Formula & Symmetry & Case & Functional & Result \\
\hline
Be2 Cd2 Se1 Te3 & P3m1, No. 156 & - & r2SCAN & density 5.371 g cm⁻³; avg. NN distance r$_{NN}$ 2.515 Å; lattice parameter a 4.201 Å; lattice constant c 14.25 Å; average of the 4 shortest interatomic distances from the Be site 2.496 Å \\
Au4Ag3CdIn & P-1 & P-1 order with 100% unlike pairs & HSEsol & calculated E$_{gap}$ 0.00 eV \\
Ag2 Ge1 S1 Te2 & Cmc2$_{1}$, No. 36 & uniaxially strained by -1.6% along [100] & r2SCAN & lattice parameter a 12.98 Å; length of lattice vector b 7.448 Å; lattice constant c 6.894 Å; density 5.736 g cm⁻³; avg. NN distance r$_{NN}$ 2.469 Å; shortest Ag nearest-neighbour distance 2.545 Å \\
TiWS2Se2 & P-3m1 & - & r²SCAN+rVV10 & mean atomic volume 19.7 Å^3/atom \\